Simulation summary

Task: estimate the GGA-PBEsol result for rhombohedral Na2K2ZnBi2 in R-3m.
Answer: volume 39 Å3/atom

Task: estimate the DFT-LDA result for monoclinic Pb2YNbO6 in C2/m (+2.4% (001) biaxial strain).
Answer: volume 14 Å3/atom

Task: estimate the GGA-PBEsol result for AuAg in R-3m.
Answer: volume 17 Å3/atom

Task: estimate the PET-MAD-S 1.6 (machine-learned potential) result for tetragonal Ba3ZnAs2O in P4/mmm.
Answer: volume 33 Å3/atom

Q: What does rev-vdW-DF2 give for monoclinic HfTa2Te6 in C2/m?
A: The volume is 28 Å3/atom.

Q: What does GGA-PBEsol give for tetragonal MnCo2Mg3 in P4/mmm?
A: The volume is 14 Å3/atom.

Task: estimate the EAM (force field) result for TaMoCo in P3m1.
Answer: volume 15 Å3/atom

Task: estimate the PET-MAD-S 1.6 (machine-learned potential) result for orthorhombic ordered NbSn1.5Ge0.5 in Fdd2.
Answer: volume 21 Å3/atom

Task: estimate the DFT-LDA result for orthorhombic CoNi in Pmma (at p = 5 GPa).
Answer: volume 10 Å3/atom

Q: What does PET-OMAD-S (machine-learned potential) give for rhombohedral MgZn6Se5Te2 in R3m (+0.8% (0001) biaxial strain)?
A: The volume is 25 Å3/atom.

Task: estimate the GGA-PBEsol result for tetragonal HfZr2Mg3 in I4/mmm (-3% (110) biaxial strain).
Answer: volume 21 Å3/atom

Q: What does GGA-PBEsol give for Au2HgGeS4 in Pmn21?
A: The volume is 22 Å3/atom.